Within r²SCAN, ordered Cd0.5Hg0.5S0.5Se0.5 (space group P3m1, no. 156) (+1.6% uniaxial deformation along [0001]) is found to have a volume of 27.7 Å³/atom.